DFT results

ωB97M-V//r2SCAN+rVV10 run on otherwise H-covered Si(110), reaction SiH2CH3* → SiH* + CH4(g) (elimination from an adsorbed fragment; the group's CH3 leaves with one of its own H atoms) at two bonded surface atoms (Si-SiH2CH3 and Si-H), 1.25 nm² cell (remark: not checked against measurements) finished: ΔE‡ (from the start of the path) = 2.94 eV, backward barrier from the adsorbed products = 1.10 eV
HSE06-D3(BJ)//r2SCAN+rVV10 run on a-SiO2 (4.1 OH/nm²), reaction C4H12NOSi* + H* → C4H13NOSi at a full inhibitor layer of bis(dimethylamino)dimethylsilane (bound by SiMe2(NMe2)2 + H* → SiC4H12N* + C2H7N; 2.1 per nm²), 1.45 nm² cell (remark: r2SCAN+rVV10 missed its lab check on layers' densities and losses; a lower path may exist; one patch of a glass that a learned potential made; the products lie above the transition state; the slab has a lower form) finished: barrier height = 1.65 eV